crystal & space group & system & functional & remark & result \\
\hline
monoclinic ZrO$_{2}$ & - & germanium dopant on a zirconium site complexed with an yttrium dopant on a zirconium site (Ge$_\text{Zr}$–Y$_\text{Zr}$), in its lowest form at each charge & DD-r²SCAN & not checked against measurements & minimum eigenvalue of the elastic dipole tensor P(q = -1), electron chemical potential at the VBM (positive for a defect that expands the host) -8.7 eV; intermediate principal value of the force dipole tensor (elastic dipole, positive for dilation of the crystal) in the -1 charge state, E$_{F}$ at the valence band top 3.6 eV; largest principal value of the elastic dipole tensor in charge state -1 with the Fermi level at the VBM (positive for lattice expansion) 11.1 eV \\
alpha-Al$_{2}$O$_{3}$ & No. 167 & sulfur dopant on an oxygen site complexed with an oxygen monovacancy (S$_\text{O}$–V$_\text{O}$), in the lowest form on its migration path & DD-r²SCAN & a rival form or path lies close; not checked against measurements & lowest eigenvalue of the elastic dipole tensor in charge state 0 (positive for lattice expansion) 14.9 eV; intermediate eigenvalue of the elastic dipole tensor in charge state 0 (positive for lattice expansion) 19.5 eV; maximum eigenvalue of the elastic dipole tensor P$_{ij}$ for q = 0 (positive = expansive) 29.8 eV \\